r2SCAN+U gives Ca7 Ir2 Ni1 O12 (No. 155) (remark: without LO-TO splitting) a highest-frequency Γ mode without LO–TO splitting of 667 cm^-1.